Within HSE, a nickel atom occupying a tin lattice site (Ni_Sn) in rutile tin dioxide (charge +1, spin 1/2, about C2v symmetry, nucleus: Sn with 6 O at 2.06 to 2.09 Å, 4.89 Å from the atom with the most spin, mean of 4 alike) is found to have an integrated spin magnetization in the atom's Voronoi volume of 0.000 electrons.